Calculated properties

## Ti3PtN (R-3c)
r²SCAN results
R(450 nm): 45 %
R(550 nm): 48 %
R(633 nm): 49 %
R(650 nm): 50 %

## Am4O4S3 (Amm2)
r²SCAN results
dNN(S–S): 2.15 Å
shortest Am–O distance: 2.28 Å
shortest Am–S distance: 2.93 Å

## RhPd2Bi (P4/mmm)
r²SCAN results
dNN(Pd–Pd): 2.83 Å
shortest Rh–Bi distance: 2.83 Å

## RbHg2F8 (P-1)
r²SCAN results
volume per atom: 15.8 Å³ per atom